{"compound": "V2NbTaO10", "space_group": "Amm2, no. 38", "system": "+3% equibiaxial strain in (001), other strain components zero", "method": "LDA+U", "remark": "doubtful", "hole mass (harmonic mean over directions) [m_e]": 2.246}
{"compound": "alpha-NaS", "system": "+1% (0001) biaxial strain", "method": "PBE", "strain normal to the (0001) plane [%]": -0.327}
{"compound": "MgPbSSe", "space_group": "R3m, no. 160", "method": "GLLB-SC", "mean electron mass [electron masses]": 0.44}
{"compound": "In4Sb3P", "space_group": "P-43m", "method": "r2SCAN", "shear modulus (Hill average) [GPa]": 24.76, "Young's modulus (Hill average) [GPa]": 63.57, "elastic constant C11 [GPa]": 71.33, "elastic constant C12 [GPa]": 37.79, "elastic constant C44 [GPa]": 32.16, "Poisson's ratio (Hill average)": 0.284}